Pd5Al in Pnma, orthorhombic / r²SCAN / volume: 14.6 Å3/atom